{"compound": "tetragonal Ir₂NdGe₂", "space_group": "P4/nmm, tetragonal", "system": "(100) slab, 4.2 Å film", "method": "PET-OMat-S (machine-learned potential)", "surface energy [J/m2]": 1.2}
{"compound": "orthorhombic BiGaO₄", "space_group": "Cmmm, orthorhombic", "method": "MACE-MPA-0 (machine-learned potential)", "volume [Å³/atom]": 12}
{"compound": "GeSi5", "space_group": "P21/m", "system": "(010) surface, 3.9 Å film, hydrogen-capped", "method": "DFT (PBEsol)", "ionization energy [eV]": 5.0}
{"compound": "monoclinic ScSb₅Se₆Te₃", "space_group": "Cm, monoclinic", "system": "2D slab, 2 layers", "method": "rVV10", "remark": "doubtful", "ionization energy [eV]": 4.4}
{"compound": "InAuZr", "system": "(101̄0) surface slab, about 12 Å thick (on the ordered crystal's own axes)", "method": "rMS-RPBEl", "density of states within about 0.2 eV of the Fermi level [states/eV per atom]": 0.752}
{"compound": "rhombohedral Pt₃Rh", "space_group": "R3̄m, rhombohedral", "system": "(112̄0) slab, 5.5 Å film", "method": "r2SCAN+SOC", "density of states within about 0.2 eV of the Fermi level [states/eV per atom]": 1.655}
{"compound": "monoclinic CoMn₃P₄", "space_group": "Pm, monoclinic", "method": "PBEsol+DMFT", "largest lasting moment of a d shell in the paramagnet [μB]": 0.507, "largest instantaneous moment of a d shell [μB]": 1.908, "mass enhancement of the quasiparticles": 1.462}
{"compound": "C49 TiSi2", "space_group": "Cmcm", "method": "r2SCAN meta-GGA", "density of states within about 0.4 eV of the Fermi level [states/eV per atom]": 0.265}